First-principles data

When trigonal Cr₃Nb₆O₁₁ (P-3m1) is calculated with r2SCAN+U, the minimum chromium–oxygen bond distance d_min is 1.95 Å and the minimum niobium–oxygen bond distance d_min is 2.11 Å.

When hexagonal TiVCAs (P-6m2) is calculated with r2SCAN, the minimum vanadium–carbon bond distance d_min is 2.10 Å, the minimum titanium–carbon bond distance d_min is 2.14 Å, the minimum vanadium–arsenic bond distance d_min is 2.53 Å and the minimum titanium–arsenic bond distance d_min is 2.61 Å.

We ran r2SCAN+rVV10 on monoclinic CrHfTe₄ (P2/m) and found that its minimum chromium–tellurium bond distance d_min is 2.74 Å and its minimum hafnium–tellurium bond distance d_min is 2.84 Å.

We ran r2SCAN+rVV10 on Tl3AlBr6 (Cmc21) and found that its minimum aluminum–bromine bond distance d_min is 2.29 Å and its minimum thallium–bromine bond distance d_min is 3.01 Å.